Computed values

Within r2SCAN molecular dynamics, the recoil ejection of MoF from the surface of (100) surface of molybdenum, initially bare, with 1.3 fluorine atoms added per square nanometer (collective kick of the MoF unit (shared ligands in) along the surface normal, outward, 9 Mo–Mo and 1 F–Mo bonds to the surface, Mo at −1.69 Å relative to the highest atom, 0.79 nm² cell, 0 K, one 7.926 eV trajectory) is found to have a pull-back force on MoF at 15.34 fs of 3.87 eV/Å, a pull-back force on MoF at 31.83 fs of 2.86 eV/Å, a pull-back force on MoF at 50.34 fs of 2.23 eV/Å, a pull-back force on MoF at 73.02 fs of 1.81 eV/Å, a pull-back force on MoF at 99.17 fs of 1.43 eV/Å and a pull-back force on MoF at 127.81 fs of 1.16 eV/Å.